Computed values

compound  symmetry  method  result
LaMgIn2  Cmcm  r2SCAN meta-GGA  In 5p PDOS per atom integrated over occupied states 2.4; occupied In 5p band centre relative to E$_F$ -2.21 eV
Ca$_3$Fe$_2$Re$_2$O$_{12}$ (calcium iron rhenium oxide)  P1  r2SCAN+U shifted to the HSE06 gap  calculated offset of the absorption onset above the band gap 0.13 eV; energy at which direct absorption first reaches 10 per micrometre 1.16 eV; direct optical absorption coefficient α at λ = 589 nm 0.47 per μm; ideal solar cell efficiency η (thickness L = 0.5 μm, direct absorption) 24.2 %
BiMnCr$_2$O$_8$ (bismuth manganese chromium oxide)  Cmmm  r2SCAN+U  magnitude of m$_s$(Mn) with SOC 2.45 Bohr magnetons; magnitude of m$_s$(Cr) with SOC 2.14 Bohr magnetons; total spin magnetic moment with spin-orbit coupling 2.00 μB per formula unit
La$_3$YBi$_5$ intermetallic  P6$_3$/mcm  r2SCAN+rVV10  N(E$_F$) with SOC 0.34 per eV per atom
BaSe$_3$ (barium selenide)  P2$_1$2$_1$2  r2SCAN+rVV10 shifted to the HSE06 gap  long-wavelength refractive index 2.96; optical dielectric constant 8.77; 589 nm refractive index 2.96; double refraction at long wavelengths 1.151; birefringence Δn at 589 nm 1.195; energy at which direct absorption first reaches 1 per micrometre 1.35 eV
ScAu$_2$Al$_2$ intermetallic  P4/nmm  r2SCAN meta-GGA  ε$_2$ at 0.5 eV excluding the intraband (Drude) term 58; ε$_2$ at 0.75 eV excluding the intraband (Drude) term 32; ε$_2$ at 1 eV excluding the intraband (Drude) term 22; ε$_2$ at 1.25 eV excluding the intraband (Drude) term 19; ε$_2$ at 1.5 eV excluding the intraband (Drude) term 18; ε$_2$ at 2 eV excluding the intraband (Drude) term 15
LiRhTiO$_4$ (lithium rhodium titanium oxide)  Imma  r2SCAN meta-GGA  electron effective mass m$_e$* along the a direction 1.3 m_0; electron effective mass along b 3.6 m_0; effective electron mass in the c direction 9.7 m_0
orthorhombic SnAgLa$_{4}$O  Cmcm  r2SCAN meta-GGA  zz component of the Ag electric-field-gradient tensor in its principal axis system 12.3 ×10²¹ V/m²; (V$_{xx}$ − V$_{yy}$)/V$_{zz}$ at the Ag site 0.08; zz component of the Sn electric-field-gradient tensor in its principal axis system -7.28 ×10²¹ V/m²; (V$_{xx}$ − V$_{yy}$)/V$_{zz}$ at the Sn site 0.43; zz component of the O electric-field-gradient tensor in its principal axis system 3.93 ×10²¹ V/m²; (V$_{xx}$ − V$_{yy}$)/V$_{zz}$ at the O site 0.02